First-principles data

Within r2SCAN, Hf2BP in P63/mmc is found to have an atomic volume of 16.1 Å³ per atom. ZnPd<sub>3</sub>Tc<sub>4</sub> in P-6m2, no. 187 was studied in r2SCAN, where its atomic volume equals 14.3 Å³ per atom.